Formula, Space group, Theory, Lowest optical phonon at the zone centre (negative if imaginary) [cm⁻¹]
BiSnSbSe4, I-4m2, PET-OMAD-S (machine-learned potential), -63.54